{"formula": "Au2PtMg3", "sg": "P4/mmm, #123", "xc": "PET-OMAD-S (machine-learned potential)", "V/N [Å³/atom]": 16.6}
{"formula": "SnMgB4", "sg": "P6/mmm, #191", "xc": "DFT-PBEsol", "V/N [Å³/atom]": 10.8}
{"formula": "Ga2Cr5C3", "sg": "R-3m, #166", "xc": "PET-OMat-S (machine-learned potential)", "remark": "without LO-TO splitting", "maximum zone-center phonon frequency (no LO-TO splitting) [cm⁻¹]": 663}
{"formula": "C2HgN2S2", "sg": "Cmce, #64", "experiment": "C2HgN2S2 (C2/m): formation enthalpy = 200.8 kJ/mol (298.15 K)", "xc": "rev-vdW-DF2", "ΔEf [eV per atom]": 0.59}